DFT results

MACE-MPA-0 (machine-learned potential) predicts that NaBaCePO6 (space group F-43m, #216) has a bulk modulus B_0 of 134 GPa.
HSE06@PBE predicts that B4N3P (space group P-6m2, #187) has a theoretical band-gap energy of 0.37 eV.
MACE-MPA-0+D3(BJ) (machine-learned potential) predicts that K2Hg2BiSb (space group P-6m2, #187) (P = 2 GPa) (remark: doubtful: it relaxed to a cell whose proportions differ from the given one's by over 8%) has an atomic volume of 30.1 Å3/atom.
HSE06@PBE predicts that NaLiNb2O6 (space group R3, #146) ((0001) plane strained biaxially by -3.6%, remaining dimensions unchanged) has a theoretical smallest direct gap of 5.300 eV.